Computed values

We ran DFT-LDA on BiSbTe3 (space group Pmn21, orthorhombic) (remark: doubtful) and found that its mean electron mass is 0.21 electron masses.